{"compound": "adsorbate-free Si(001)-(2x1)", "system": "band of the Si-H stretch of SiH bonded to two Cl and Ge (one mode per cell) at the reacting site after the step SiH2Cl2(g) → SiHCl2* + H* (at neighbouring atoms of two dimers in one row (bare Ge and bare Ge)), lateral cell size 2.4 nm²", "method": "rev-vdW-DF2", "remark": "not checked against measurements; the product may have lower forms", "surface-normal component of the infrared intensity per cell [km/mol]": 12}
{"compound": "hydroxylated (101) face of α-cristobalite SiO2 with 4.9 OH nm⁻² present as single silanols", "system": "band of the bend of OH bonded to Si (mixed with the Si-O stretch of OH bonded to Si; motion of the slab's own bonds; the higher in wavenumber of 2 such; one mode per cell) at the reacting site after the step O-HfCl3* + H2O → O-HfCl2(OH)* + HCl (earlier: HfCl4 binds at O-H and loses Cl as HCl), lateral cell size 1.6 nm²", "method": "rev-vdW-DF2", "remark": "not checked against measurements; the product may have lower forms", "surface-normal component of the infrared intensity per cell [km/mol]": 0.0}